First-principles data

Calculations on a two-dimensional structure of MoWSe₃Te with DFT-r2SCAN yield a calculated band gap of 1.47 eV. Calculations on InGaSSe [No. 186] with MACE-MPA-0+D3(BJ) (machine-learned potential) yield a lowest optical phonon at the zone centre (negative if imaginary) of 26.20 cm⁻¹. Calculations on the (1 1 0) surface of zinc-blende cadmium telluride (13.8 Å thick film) with DFT-PBE (remark: doubtful: it includes the strain energy of another functional's geometry) yield a surface energy of 0.27 J/m2. With DFT-PBE, we obtain for ZrW₃O₈ [No. 1] a density of 9.875 g/cm³, a mean distance to the nearest neighbour of 2.042 Å, a lattice constant a of 4.814 Å, a lattice constant b of 5.002 Å, a lattice constant c of 5.544 Å and a mean distance from Zr to its 7 nearest neighbours of 2.161 Å. Calculations on the (0 0 1) surface of cubic ruthenium ditelluride (6.4 Å thick film) with DFT-r2SCAN yield an electron affinity of 4.38 eV. Calculations on CoNiAl₂ [No. 4] with MACE-MPA-0 (machine-learned potential) yield a bulk modulus of 156 GPa. Calculations on ordered NiGe₀.₅Si₀.₅ [No. 31] with DFT-PBE yield a bulk modulus of 148 GPa. Calculations on Al₅GeH₁₈ [No. 8] (middle pair) with rSCAN (remark: doubtful: it includes the strain energy of another functional's geometry) yield an interaction energy of the pair (negative for attraction) of -0.643 eV.